Computed values

BiSc5 (space group Cmmm, no. 65), (100) surface plane, 4.5 Å thick film / r2SCAN / surface energy: 1.1 J/m²
orthorhombic InAgSe2, (100) surface plane, 14.6 Å thick film / PBEsol / surface energy: 0.3 J/m²
La2Rh2Ga (space group Cmce), (110) surface, 5.1 Å film / r2SCAN / surface energy: 1.1 J/m²
Cu3Ba2Se2O2 (space group I4/mmm, no. 139), (100) surface plane, 4.0 Å thick film / PBEsol / surface energy: 0.7 J/m²